{"compound": "4H-ZnSe", "space_group": "P63mc", "method": "DFT (r2SCAN)", "mean Bader basin volume (Zn) [Å³]": 14.6, "mean Bader basin volume (Se) [Å³]": 30.9}
{"compound": "Fe1 Mg2 O6 Sb1", "space_group": "P2₁/m", "method": "r2SCAN+U", "mean Bader basin volume (Mg) [Å³]": 5.0, "mean Bader basin volume (Fe) [Å³]": 7.5, "mean Bader basin volume (Sb) [Å³]": 8.7, "mean Bader basin volume (O) [Å³]": 12.9}
{"compound": "Cu2Cr2O7", "space_group": "C2/c", "method": "r2SCAN+U", "mean Bader basin volume (Cu) [Å³]": 10.8, "mean Bader basin volume (Cr) [Å³]": 7.6, "mean Bader basin volume (O) [Å³]": 15.0}
{"compound": "Ag12 Al6 Mg1", "space_group": "R-3", "method": "DFT (r2SCAN)", "mean Bader basin volume (Mg) [Å³]": 6.1, "mean Bader basin volume (Ag) [Å³]": 19.6, "mean Bader basin volume (Al) [Å³]": 12.3}
{"compound": "Er5 Tl3", "space_group": "I4/mcm", "method": "DFT (r2SCAN)", "mean Bader basin volume (Er) [Å³]": 20.8, "mean Bader basin volume (Tl) [Å³]": 38.9}
{"compound": "Ag5As", "space_group": "Amm2", "method": "DFT (r2SCAN)", "mean Bader basin volume (Ag) [Å³]": 17.3, "mean Bader basin volume (As) [Å³]": 19.4}
{"compound": "B2 Cu5 Rh5", "space_group": "F-43m", "method": "DFT (r2SCAN)", "mean Bader basin volume (Rh) [Å³]": 14.5, "mean Bader basin volume (Cu) [Å³]": 10.9, "mean Bader basin volume (B) [Å³]": 6.4}
{"compound": "Au2 Sn1 Te3", "space_group": "P-3m1", "method": "r2SCAN+rVV10", "mean Bader basin volume (Au) [Å³]": 23.4, "mean Bader basin volume (Sn) [Å³]": 22.9, "mean Bader basin volume (Te) [Å³]": 28.3}
{"compound": "P3 Te4 Y8 Zn1", "space_group": "R-3m", "method": "r2SCAN+rVV10", "mean Bader basin volume (Y) [Å³]": 16.3, "mean Bader basin volume (Zn) [Å³]": 32.3, "mean Bader basin volume (P) [Å³]": 32.0, "mean Bader basin volume (Te) [Å³]": 39.3}
{"compound": "Ra2PaAs3", "space_group": "C2/m", "method": "r2SCAN+rVV10", "mean Bader basin volume (Ra) [Å³]": 33.2, "mean Bader basin volume (Pa) [Å³]": 22.7, "mean Bader basin volume (As) [Å³]": 37.5}
{"compound": "Eu1 O16 Ta6", "space_group": "Amm2", "method": "DFT (r2SCAN)", "mean Bader basin volume (Eu) [Å³]": 17.1, "mean Bader basin volume (Ta) [Å³]": 9.1, "mean Bader basin volume (O) [Å³]": 13.9}
{"compound": "Na2[B(OH)4]Cl", "space_group": "P4/nmm", "method": "DFT (r2SCAN)", "mean Bader basin volume (Na) [Å³]": 8.7, "mean Bader basin volume (H) [Å³]": 2.3, "mean Bader basin volume (B) [Å³]": 1.2, "mean Bader basin volume (O) [Å³]": 16.6, "mean Bader basin volume (Cl) [Å³]": 31.0}
{"compound": "Co3 O12 P3 Sr1", "space_group": "Imma", "method": "r2SCAN+U", "mean Bader basin volume (Sr) [Å³]": 17.8, "mean Bader basin volume (Co) [Å³]": 8.7, "mean Bader basin volume (P) [Å³]": 2.8, "mean Bader basin volume (O) [Å³]": 14.2}
{"compound": "Co4SnSe8", "space_group": "F-43m", "method": "DFT (r2SCAN)", "mean Bader basin volume (Co) [Å³]": 10.7, "mean Bader basin volume (Sn) [Å³]": 22.4, "mean Bader basin volume (Se) [Å³]": 25.8}
{"compound": "Ge1 Pr1 Ru1", "space_group": "P4/nmm", "method": "DFT (r2SCAN)", "mean Bader basin volume (Pr) [Å³]": 23.9, "mean Bader basin volume (Ru) [Å³]": 18.4, "mean Bader basin volume (Ge) [Å³]": 22.3}
{"compound": "Al3 Ca2 Pt4 Sc1", "space_group": "P-4m2", "method": "DFT (r2SCAN)", "mean Bader basin volume (Ca) [Å³]": 13.8, "mean Bader basin volume (Sc) [Å³]": 11.1, "mean Bader basin volume (Pt) [Å³]": 32.8, "mean Bader basin volume (Al) [Å³]": 8.2}